zinc blende Si0.5Ge0.5, Hg-on-Si substitution, ordered alloy, total magnetic moment 1 μB for q = -1 and 0 μB for q = -2 | r2SCAN (remark: less sure for a partly filled level; this method missed its lab check) | (−/2−) thermodynamic transition level above the valence band edge 0.49 eV | (−/2−) thermodynamic transition level below the conduction band edge 0.29 eV
fluorinated monoclinic HfO2(-111), with 18.3 F per nm², reaction Hf(OCH3)2* + F* + CH3OH(g) → Hf(OCH3)3* + HF(g) at a top Hf atom (originally bonded to already come out onto the surface, 6.3 Å from its site, and has 6 F), in a rebuilt form of the surface, 1.31 nm² cell | HSE06-D3(BJ)//r2SCAN+rVV10 (remark: not checked against measurements; includes a rearrangement of the surface; the surface has many rebuilt forms, and lower ones may exist; the surface is metastable, as it has a lower form) | energy change on ligand uptake 0.16 eV
a-SiO2 (4.1 OH/nm²), reaction O-H* + MoO2Cl2 → O-MoO2Cl* + HCl at a full inhibitor layer of trimethoxy(propyl)silane (bound by Si(nPr)(OMe)3 + H* → SiC5H13O2* + CH4O; 2.8 per nm²), 1.45 nm² surface unit cell, gas-phase pressure of 10 Pa | transition-state theory on ωB97M-V//r2SCAN+rVV10 (remark: not checked against measurements; one patch of a glass that a learned potential made; the slab has a lower form; with estimated vibrations) | Arrhenius activation energy of the surface reaction starting from the adsorbed state at 400 °C 1.13 eV | log10 of the first-order rate constant for reaction of the adsorbed species, in s⁻¹, at 400 °C 2.9 | log10(k_rev/s⁻¹) at 400 °C 11.7 | base-10 logarithm of the reactive sticking coefficient, 400 °C -11.2
one Y atom on free-standing pristine monolayer 1T-SnS2, where it lands | r2SCAN+rVV10 (remark: this method missed its lab check) | atom-to-midplane distance of the sheet 2.70 Å
the reaction acac* + NH3* → Hacac* + NH2* on Ir(211), Hacac: acetylacetone (enol), acac: acetylacetonate | r2SCAN+rVV10//rev-vdW-DF2 (remark: the same calculation in rev-vdW-DF2 missed its lab check; the barrier may be too low, as DFT didn't follow the whole path) | activation barrier with respect to the separately adsorbed reactants 1.14 eV
wurtzite Al0.75Sc0.25N with substitutional Ca on 18.8% of cations, charge-compensated by N vacancies on 6.25% of the N sublattice, relaxed lattice parameters and positions (zero stress), one Al27Sc12Ca9N45 SQS, no configurational averaging | r2SCAN+rVV10 | average Born dynamical charge of N transverse to the c axis -2.75 e | average Born effective charge of N, ∥ c -3.09 e
gas-phase addition of H2O to MoO2Cl2 to form MoO(OH)2Cl2 | transition-state theory with Eckart tunneling on CCSD(T)//ωB97X-D3(BJ) (remark: not checked against measurements; may be far slower at low pressure; its basis overbinds saddles with such heavy atoms, so the barrier is probably too low) | log₁₀ of the second-order rate constant (cm³ molecule⁻¹ s⁻¹) in the infinite-pressure limit at 100 °C -25.4 | log₁₀ of the second-order rate constant (cm³ molecule⁻¹ s⁻¹) in the infinite-pressure limit at 200 °C -23.1 | log₁₀ of the second-order rate constant (cm³ molecule⁻¹ s⁻¹) in the infinite-pressure limit at 300 °C -21.4 | log₁₀ of the second-order rate constant (cm³ molecule⁻¹ s⁻¹) in the infinite-pressure limit at 400 °C -20.3
gas-phase reaction SeI2 + H2O → SeI(OH) + HI | PBE0-D3(BJ) (remark: not checked against measurements; the barrier from the reactants' complex may be much higher) | one-step enthalpic barrier at 298 K, measured from the isolated reactants 116.1 kJ/mol | entropic term ΔS‡ of the one-step barrier at 298 K and 1 bar, measured from separated reactants -143 J/(mol K)